First-principles data

| Crystal | Case | Functional | Remark | Lower bound on log10(r_uptake on Cu(111) / r_uptake on SiO2) at 350 °C | Upper limit of the log10 uptake-rate ratio Cu(111)/SiO2 at 350 °C |
|---|---|---|---|---|---|
| bare Cu(111) versus amorphous SiO2 with 4.1 OH per nm² | initial uptake of HfCl4 after the inhibitor 1,2,4-triazole (100 Pa; a layer with a one-molecule gap in each cell wherever it stays), precursor at 10 Pa | transition-state theory on r2SCAN+rVV10 (no better than guessing on published processes) | this method missed its lab check on sticking probabilities; first steps on ideal surfaces, not a film's selectivity; one patch of a glass that a learned potential made; the limits are for a further step that takes 1 s or no time; the slab has a lower form; this approach missed its lab check on selectivity; uptake on Cu(111) may be too high | -2.6 | 0.0 |